Computed values

Q: What does hybrid DFT (HSE06) give for neutral Ga on the Mg site in MgGa5 (R32) (24-atom cell, Ga-rich growth conditions) (remark: doubtful: it includes the strain energy of another functional's geometry)?
A: The formation energy is 0.5 eV.

Q: What does r2SCAN+SOC give for substitutional Ta on the Zr site in ZrRhZnIn (F-43m) (substituted fraction x = 1/8)?
A: The density of states within about 0.4 eV of the Fermi level is 0.291 states/eV per atom.

Q: What does r2SCAN+SOC give for TaIrSi (Pnma)?
A: The density of states within about 0.4 eV of the Fermi level is 0.273 states/eV per atom.

Task: estimate the hybrid DFT (HSE06) result for the Sn2NiF6(10-10) surface (P-3) (film thickness 10.1 Å).
Answer: mean distance to the nearest neighbour 2.059 Å, distance between the film's outermost nuclei 8.385 Å and shortest distance between two atoms 1.923 Å

Task: estimate the DFT (LDA) result for substitutional Ga on the Si site in Zn2SiO5 (Imm2) (substituted fraction x = 1/4) (remark: doubtful: it includes the strain energy of another functional's geometry).
Answer: substitution energy 5.0 eV

Task: estimate the hybrid DFT (HSE06) result for Y substituting for La (9-fold site) in La2Pt2Ge3 (P21/m) (1 in 8).
Answer: substitution energy 0.5 eV

Q: What does MACE-MPA-0 (machine-learned potential) give for ordered Sn1.25Ge0.25Si1.5C (Fmm2) (remark: doubtful: it relaxed to a cell whose proportions differ from the given one's by over 8%)?
A: The volume is 19 Å³/atom.

Task: estimate the PBEsol+DMFT result for the Co2GaGe(110) surface (Fm-3m) (film thickness 4.0 Å).
Answer: computed band gap 0.0 eV

Task: estimate the BEEF-vdW result for substitutional Zr on the La site in LaCuO3 (Ama2) (substituted fraction x = 1/8).
Answer: net spin moment of the cell 0.999 μB and largest spin moment on one atom 0.160 μB

Task: estimate the vdW-DF2 result for a neutral In vacancy (next to 3 N) in In5N2PAs2 (Imm2) (30-atom host supercell, chemical potentials taken from the elemental phases) (remark: doubtful: it includes the strain energy of another functional's geometry).
Answer: formation energy 3.1 eV

Q: What does PBEsol+SOC give for a (001) film of Cr2ZrS4 (roughly 11 angstroms thick, using the ordered phase's crystallographic axes, outermost sulfur atoms replaced by oxygen)?
A: The work function is 5.2 eV.

Task: estimate the DFT-PBEsol result for Fe substituting for Mo in MoNi5 (F-43m) (1 in 4).
Answer: density of states within about 0.4 eV of the Fermi level 1.070 states/eV per atom, spin polarisation near the Fermi level -4.41 %, net spin moment of the cell 5.55 μB and largest spin moment on one atom 3.233 μB